We ran harmonic transition-state theory on rev-vdW-DF2 on the reaction BCl* → B* + Cl* on Mo(111) (remark: this method missed its lab check on barriers; the saddle has no imaginary mode on a rigid slab; the saddle is mainly another motion than the bond's breaking) and found that its log10 of the forward rate constant in s⁻¹ at 200 °C is 12.3, its log10 of the forward rate constant in s⁻¹ at 300 °C is 12.4, its log10 of the forward rate constant in s⁻¹ at 400 °C is 12.4 and its base-10 logarithm of the per-site reverse rate constant in s⁻¹ at 300 °C and unit coverages is 4.7.

When the reaction cymene* + O* → cyclo[C(C(CH3)2)CHCHC(CH3)CHCH]* + OH* on Ru(10-11) (cymene: p-cymene) is calculated with harmonic transition-state theory on rev-vdW-DF2 (remark: this method missed its lab check on barriers; the barrier may be too low, as DFT didn't follow the whole path), the log10 of the forward rate coefficient in s⁻¹ per surface site at 200 °C, for unit coverages of the reactants is 0.4, the log10 of the forward rate coefficient in s⁻¹ per surface site at 300 °C, for unit coverages of the reactants is 2.7, the log10 of the forward rate coefficient in s⁻¹ per surface site at 400 °C, for unit coverages of the reactants is 4.2 and the base-10 logarithm of the per-site reverse rate constant in s⁻¹ at 300 °C and unit coverages is 2.9.